Simulation summary

V_O with added N near the a-Al2O3/a-InGaZnO4 interface, 0.2 Å into the amorphous InGaZnO4 from interface 1
functional: DFT (r2SCAN)
remark: one site in one model; a lower structure may be missing; not checked against measurements
binding energy (positive if bound) relative to a free N atom (Fermi level at the CBM of amorphous InGaZnO4): 3.48 eV

V_O with added N near the a-SiO2/a-InGaZnO4 interface, 0.8 Å into the amorphous InGaZnO4 from interface 1
functional: DFT (r2SCAN)
remark: one site in one model; a lower structure may be missing; not checked against measurements
binding energy (positive if bound) relative to a free N atom (Fermi level at the CBM of amorphous InGaZnO4): 4.12 eV